Calculated properties

According to hybrid DFT (HSE06), N-decorated O vacancy near the interface of amorphous HfO2 on amorphous In3GaZn2O8 (d_int = 0.5 Å (in a-In3GaZn2O8, from interface #2)) (remark: one site in one model) has a net spin moment (charge state +1) of 0.00 μB, a length of the N atom's shortest bond, to O (charge state +1) of 1.483 Å and an intrinsic atomic orbital (IAO) charge of the N atom (charge state +1) of -0.74 e.
At the rev-vdW-DF2 level, Ti in place of one Si atom in the top plane of the Mo/Si-terminated tetragonal MoSi2(110) surface (remark: this method missed its lab check on pure metals) shows a substitution energy (Ti taken from solid Ti, Si returned to solid Si) of -0.41 eV and a segregation energy (from the like site 4.5 Å deep, negative if this site is favored) of -1.21 eV.
According to LAK on r²SCAN geometries, an O atom (bonded to 2 Ga and 1 Zn; 3.87 Å from the defect) at interstitial H (charge -1; as a hydroxyl; nearest metals Ga at 2.4 Å, In at 2.7 Å, In at 2.8 Å, Ga at 3.1 Å and Zn at 3.4 Å) in non-crystalline In–Ga–Zn oxide with [In]:[Ga]:[Zn] = 1:3:2 (remark: such values missed their lab check; a learned potential made the glass; metals trap two of the electrons, and in HSE06 such forms are almost never as stable as charge +1) has a quadrupole coupling C_Q of ¹⁷O of 4.60 MHz.
According to B2GP-PLYP-D3(BJ)//ωB97X-D3(BJ), the gas-phase ion-pair formation e⁻ + IrCp(NCMe) → Ir(NCMe)⁺ + Cp⁻ + e⁻ (NCMe: acetonitrile) (remark: not checked against measurements) has a thermochemical threshold energy at 0 K of 8.77 eV.
At the scalar-relativistic CCSD(T) level, the Ne + Ag system (two neutral atoms in free space) (b = 0 trajectory on the lowest electronic state found, as a function of relative translational energy) (remark: not checked against measurements) shows a distance of closest approach (at 1 eV) of 2.038 Å, a distance of closest approach (at 3 eV) of 1.750 Å, a distance of closest approach (at 10 eV) of 1.464 Å, a distance of closest approach (at 30 eV) of 1.219 Å, a distance of closest approach (at 100 eV) of 0.946 Å and a distance of closest approach (at 300 eV) of 0.706 Å.
At the a collision-limit estimate on PBE0-D3(BJ) level, the gas-phase reaction SeCl(NHMe) → SeCl + NHMe (remark: not checked against measurements) shows a log10 of an upper bound on the high-pressure rate constant in s⁻¹ (200 °C) of -8.7, a log10 of an upper bound on the high-pressure rate constant in s⁻¹ (300 °C) of -4.1 and a log10 of an upper bound on the high-pressure rate constant in s⁻¹ (400 °C) of -0.8.
At the ωB97M-V/SMD//B3LYP-D4 with 12 explicit outer waters plus a DLPNO-CCSD(T) correction found without them level, the aqueous reaction of [SbF3(OH)]⁻ with H2O to give [SbF3(OH)2]²⁻ and H⁺ (remark: the same calculation in ωB97M-V/SMD missed its lab check; the method's mean absolute error on like measurements is 1.9 log units) shows a pKa at 25 °C of 10.7.
According to r²SCAN on r²SCAN+rVV10 geometries, a C atom (bonded to H and 2 N) of gaseous N,N'-diisopropylformamidine (HiPr-fmd) (free molecule) has a Bader charge of C (ground state) of 1.28 e and a Bader charge of C (with the core hole, counting its charge) of -0.16 e.
At the transition-state theory on optB88-vdW//r²SCAN+rVV10 level, the reaction Ru(tmm)(CO)3 → Ru(tmm)(CO)2* + CO (Ru(tmm)(CO)3 = tricarbonyl(trimethylenemethane)ruthenium) at a full inhibitor layer of CF3COOH (bound by CF3COOH + OH* → C2O2F3* + H2O; 3.4 per nm²) on amorphous SiO2 with 4.1×10¹⁴ OH/cm² (1.45 nm² supercell, gas pressure 10 Pa) (remark: not checked against measurements; an unconfirmed saddle; one patch of a glass that a learned potential made; the slab has a lower form; with estimated vibrations) shows a log10 of the rate constant of the reaction from the adsorbed state in s⁻¹ (250 °C) of -8.2.
According to DFT (LDA), o-HfO2 (Pca2₁, polar) ((111) film, -1% biaxial strain, homogeneous switching via the tetragonal phase) (remark: the same calculation in r2SCAN+rVV10 missed its lab check; real films switch at far lower fields) has an intrinsic coercive field from the path's steepest slope (forward) of 18.8 MV/cm and an intrinsic coercive field from the path's steepest slope (backward) of 18.8 MV/cm.
At the DFT (r2SCAN) level, the Al-N pair (AlGa–NO) in IGZO [P2/m] (Ga and Zn ordered in rows, charge +2, C1 but nearly Cs symmetry, local vibrational mode: the 3rd highest of 4 found about its light atoms, shared by the defect's Al and N) (remark: its lab check passed, but had no case like this; the defect has a further local mode, which wasn't calculated) shows a harmonic wavenumber of 773 cm-1 and a harmonic wavenumber (¹⁵N in place of ¹⁴N at the defect's N) of 763 cm-1.
According to RPBE//rev-vdW-DF2, the dissociation of adsorbed CH3OH into adsorbed CH3O and H on Ru(0001) at an EtCp precoverage of 1.3 nm⁻² (surface cell area 1.59 nm²) has an activation barrier from the adsorbed reactant of 0.86 eV and a reverse activation barrier from the separately adsorbed products of 0.91 eV.
At the ωB97X-D3(BJ) level, the transition state of the gas-phase reaction Si(CH3)3(OCH3) + C6H5OH → Si(CH3)3(OC6H5) + CH3OH (singlet path; second reactant: a molecular model of a phenolic hydroxyl; surface modeled: an oxidised carbon mask, or a resist) shows a magnitude of the imaginary frequency of 205 cm-1 and a total Hirshfeld charge on the first reactant's atoms of 0.11 e.
According to rev-vdW-DF2//r²SCAN+rVV10, the removal of one surface atom as H2O(g) on initially clean bixbyite In2O3(111) with 6.8 adsorbed H atoms per nm² (1.78 nm² surface cell) (remark: not checked against measurements; a rebuilt layer, which a real surface needn't reach; an upper bound; electrons probably enter the slab's conduction band, so it's sensitive to the cell and method) has a removal energy (at the easiest site found, with any ligands taken from the surface) of 0.80 eV.
At the RPBE//r²SCAN+rVV10 level, the etch step *NH2 + *NH → *N + NH3(g) (NH3 forming from NH2 and a neighbouring NH; once the site has reacted with 3 HF) on clean AlN(10-10) slab (0.93 nm² surface cell) (remark: not checked against measurements; the initial surface may have a lower form) shows a reaction energy (to the separated products) of 3.71 eV and a reaction energy (to the adsorbed products, before desorption) of 2.55 eV.
According to ωB97X-D3(BJ), the gas-phase reaction Al(CH3CH(CH3)O)(CH3)2 + SiH3NHSiH3 → Al(CH3CH(CH3)O)(N(SiH3)2)(CH3) + CH4 (second reactant: a molecular model of an imide bridge; surface modeled: silicon nitride) has an activation entropy at 298 K and 1 bar (from separated reactants, singlet path) of -215.4 J/(mol K) and a zero-point contribution to the activation enthalpy (from separated reactants, singlet path) of -2.0 kJ/mol.
At the r²SCAN + a Boltzmann size-effect model level, In2IrLi [Fm-3m] (single-crystalline, (111) top surface, in-plane current with I ⟂ [10-1], specularity parameter p = 0 at all surfaces) (remark: not checked against measurements; its bulk resistivity comes from a calculation that missed its lab check) shows a thin-film resistivity at 295 K (5 nm thick) of 18.5 μΩ cm, a thin-film resistivity at 295 K (10 nm thick) of 13.7 μΩ cm and a thin-film resistivity at 295 K (20 nm thick) of 11.2 μΩ cm.
At the HSE06 on r²SCAN geometries level, an In atom (bonded to 5 O at 2.06 to 2.27 Å) in non-crystalline In–Ga–Zn oxide with [In]:[Ga]:[Zn] = 2:1:3 (defect-free, melt-quenched sample 1) (remark: such values missed their lab check, which had only other elements; a learned potential made the glass) shows a quadrupole coupling C_Q of ¹¹⁵In of -245 MHz.
At the LAK on r²SCAN geometries level, a Zn atom (bonded to 4 O; 3.93 Å from the defect) at an O vacancy holding two H (charge +2; as one H on metal and a hydroxyl; the missing O was bonded to 4 Zn; nearest metals Zn at 2.1 Å, Zn at 2.2 Å, Zn at 2.3 Å, Zn at 2.8 Å and Zn at 3.7 Å) in amorphous Ga-Zn oxide (Ga:Zn = 1:5) (remark: such values missed their lab check; a learned potential made the glass) shows a quadrupole coupling C_Q of ⁶⁷Zn of 31.0 MHz.
According to ωB97M-V//ωB97X-D3(BJ), the gas-phase electron-impact dissociative ionization e + IrF6 → IrF5⁺ + F + 2e (remark: not checked against measurements) has a thermochemical threshold energy at 0 K of 15.12 eV.
At the hybrid DFT (HSE06) level, Bi on Hf's site in HfZrO4 [P-1] (an ordered alloy) (remark: spin-orbit coupling matters here, and is left out; the host's gap may be too narrow; this method missed its lab check) shows a transition level above valence band (+1/-1) of 2.01 eV and a transition level below conduction band (+1/-1) of 3.44 eV.
According to r²SCAN + a wind-force scattering model, the jump of one solute Co atom into a neighboring Rh vacancy in Rh [Fm-3m] (2.69 Å jump with fractional vector 0, 0.5, 0.5) (remark: this method missed its lab check; rough, as its electronic state may switch along the path; two electronic states nearly tie, and the other would give another value; its sign is often wrong in transition metals) has an electron-wind coefficient K, the wind's effective charge times the resistivity (negative if pushed along the electron flow) (current along the jump) of 64 μΩ cm.
At the hybrid DFT (HSE06) level, interstitial hydrogen near the SiO2-on-Si0.75Ge0.25(110) interface, Si0.75Ge0.25 strained to Si (0.1 Å into the Si0.75Ge0.25 from interface 2, bonded to 1 O at charge +1, bonded to 1 Si at charge -1) (remark: one site in one model; its depth differs with its charge) shows a net spin moment (charge state +1) of 0.00 μB, a length of the H atom's shortest bond, to O (charge state +1) of 0.988 Å and an intrinsic atomic orbital (IAO) charge of the H atom (charge state +1) of 0.42 e.
According to TASK, H-decorated O vacancy near the interface of amorphous HfO2 on amorphous InGaZn4O7 (d_int = 0.6 Å (in a-InGaZn4O7, from interface #1)) (remark: one site in one model; the glass itself may hold the carrier; the passivant doesn't stay bonded at the defect; a nearby site is lower; a lower state of another sort isn't counted; includes a wider rearrangement of the stack; its depth differs with its charge; the same calculation in HSE06 missed its lab check) has a transition level above valence band of amorphous InGaZn4O7 (+3/+1) of 2.07 eV.